Calculated properties

Formula	System	Method	Remark	Result
AlN(0001) surface with three F atoms per four surface Al atoms	surface Al atom (bonded to 3 N, and to N of the adsorbate; 1.7 Å below the adsorbate-free surface's top heavy atom) beside intact adsorbed HNMe2, surface concentration Γ = 1.00 nm⁻²	PBEsol ΔSCF on r2SCAN+rVV10 geometries	its lab check passed, but had no case like this; the slab has an unscreened polarization field; the slab's own field lowers the top's lines by roughly 0.55 eV against the substrate's; a bond of the surface opens	Al 2p3/2 chemical shift referenced to the substrate's own Al 2p3/2 line 0.09 eV
chlorine substituting for oxygen in amorphous indium zinc oxide with In:Zn = 1:1	mean across sites	r²SCAN	a learned potential made the glass; not checked against measurements; a lower hop is often missed; one hop doesn't show how mobile it is	lowest single-hop migration barrier of Cl, charge +1 2.07 eV